Simulation summary

* ScAuS<sub>2</sub> in P3m1, trigonal: HSE (remark: doubtful) electron band mass 0.85 m0
* Ba<sub>2</sub>MgS<sub>2</sub>Br<sub>2</sub> in I4/mmm, tetragonal: r²SCAN+D3(BJ) electron band mass 0.77 m0